First-principles data

C for Si in the film (site 2, with 3 Ni and 2 Si as neighbours) at a contact of amorphous Ni0.50Si0.50 on Si, sample 3 by a tunnelling model on HSE06 + spin-orbit coupling → log10 of the specific contact resistivity in Ω·cm² -8.56